First-principles data

1. AlInS3 [P63/mmc], neutral indium vacancy, 30-atom host supercell: PBEsol (remark: doubtful: the moment doesn't fit the electron count, so bands are partly filled on this k-mesh) net spin magnetic moment per cell 1.677 μ_B, largest single-site spin moment (m_max) 0.183 μ_B
2. ferroelectric TaLiO3, tellurium dopant on a tantalum site, 25% Te doping: MN15-L net spin magnetic moment per cell 1 μ_B, largest single-site spin moment (m_max) 0.276 μ_B
3. InCa3N3 [Cmcm], neutral calcium vacancy (site 2 of 2), 28-atom host supercell: PBEsol+SOC (remark: doubtful: the moment doesn't fit the electron count, so bands are partly filled on this k-mesh) net spin magnetic moment per cell 1.671 μ_B, largest single-site spin moment (m_max) 0.224 μ_B, maximum on-site orbital magnetic moment (absolute value) 0.001 μ_B
4. orthorhombic AlAgO2, iron dopant on an aluminum site, 1 in every 8 substituted: r2SCAN+rVV10 net spin magnetic moment per cell 5 μ_B, largest single-site spin moment (m_max) 3.837 μ_B
5. InNbO4 [P2/c], Pt substituting for In, 1 in 8: LDA net spin magnetic moment per cell 0.999 μ_B, largest single-site spin moment (m_max) 0.506 μ_B
6. Nb2Li6PO6 [P1], intermediate pair: BEEF-vdW (remark: doubtful: the moment doesn't fit the electron count, so bands are partly filled on this k-mesh) net spin magnetic moment per cell 0.666 μ_B, largest single-site spin moment (m_max) 0.245 μ_B
7. ordered GaTe0.25Se0.75 [Pmn21], germanium dopant on a gallium site (site 3 of 4), 1 in every 16 substituted: HSE06+D3(BJ) (remark: doubtful) net spin magnetic moment per cell 0.000 μ_B, largest single-site spin moment (m_max) 0.000 μ_B
8. MoCaSiO5 [C2/c], bismuth dopant on a silicon site, 1 in every 4 substituted: PBEsol net spin magnetic moment per cell 7 μ_B, largest single-site spin moment (m_max) 0.996 μ_B
9. zinc blende InN, palladium dopant on an indium site, 1 in every 16 substituted: PBEsol+SOC (remark: doubtful: the moment doesn't fit the electron count, so bands are partly filled on this k-mesh) net spin magnetic moment per cell 2.886 μ_B, largest single-site spin moment (m_max) 1.156 μ_B, maximum on-site orbital magnetic moment (absolute value) 0.144 μ_B
10. Fe2BaF8 [C2], neutral iron vacancy, 33-atom host supercell: r2SCAN (remark: doubtful: the cell isn't fully relaxed) net spin magnetic moment per cell 2 μ_B, largest single-site spin moment (m_max) 4.055 μ_B
11. TlYSeTe [R3m], zirconium dopant on an yttrium site, 1 in every 7 substituted: PBEsol (remark: doubtful) net spin magnetic moment per cell 0.338 μ_B, largest single-site spin moment (m_max) 0.099 μ_B
12. Zn2SiO4-II, palladium dopant on a zinc site, 1 in every 12 substituted: PBEsol net spin magnetic moment per cell 2 μ_B, largest single-site spin moment (m_max) 1.217 μ_B
13. TiBr2 [C2/m], neutral bromine vacancy (site 2 of 2), 36-atom host supercell: r2SCAN+D3(BJ) net spin magnetic moment per cell 1 μ_B, largest single-site spin moment (m_max) 1.162 μ_B
14. graphite (C) [P63/mmc], Co substituting for C (site 1 of 2), 3.57% Co: r2SCANh (remark: doubtful) net spin magnetic moment per cell 0.500 μ_B, largest single-site spin moment (m_max) 0.107 μ_B
15. orthorhombic ZnSiN2 [Pna21], Sb substituting for Zn, 1 in 8: PBEsol net spin magnetic moment per cell 1 μ_B, largest single-site spin moment (m_max) 0.171 μ_B
16. MnCs2F2Cl4 [I4/mmm], neutral fluorine vacancy, 36-atom host supercell: r2SCAN+rVV10 net spin magnetic moment per cell 13 μ_B, largest single-site spin moment (m_max) 3.468 μ_B
17. CuGdO2 [P63/mmc], cerium dopant on a gadolinium site, 1 in every 8 substituted: r2SCAN (remark: doubtful) net spin magnetic moment per cell 50 μ_B
18. Hf2GeSiO8 [Cmm2], Er substituting for Hf (site 1 of 2), 1 in 8: PBEsol net spin magnetic moment per cell 3.926 μ_B, largest single-site spin moment (m_max) 3.031 μ_B
19. HfAg2RbCsSe4 [P2], bismuth dopant on a hafnium site, 1 in every 4 substituted: MS0 net spin magnetic moment per cell 1.001 μ_B, largest single-site spin moment (m_max) 0.143 μ_B
20. VBr2 [P-3m1], neutral bromine interstitial, 27-atom host supercell: LDA (remark: not the ground state) net spin magnetic moment per cell 26 μ_B, largest single-site spin moment (m_max) 2.547 μ_B
21. B1 MgO, vanadium dopant on a magnesium site, 1 in every 27 substituted: PBEsol+SOC net spin magnetic moment per cell 3.002 μ_B, largest single-site spin moment (m_max) 2.536 μ_B, maximum on-site orbital magnetic moment (absolute value) 0.030 μ_B
22. Al2InNP2 [Imm2], cadmium dopant on an indium site, 1 in every 5 substituted: r2SCAN+rVV10 (remark: doubtful) net spin magnetic moment per cell 0.258 μ_B, largest single-site spin moment (m_max) 0.019 μ_B
23. ordered Ga0.625Al0.375P [Pm], neutral aluminum vacancy (site 1 of 3), 32-atom host supercell: LDA (remark: doubtful: the moment doesn't fit the electron count, so bands are partly filled on this k-mesh) net spin magnetic moment per cell 0.659 μ_B, largest single-site spin moment (m_max) 0.402 μ_B
24. NaTl2AlF6 [Fm-3m], Hg substituting for Tl, 1 in 8: r2SCAN net spin magnetic moment per cell 1 μ_B, largest single-site spin moment (m_max) 0.559 μ_B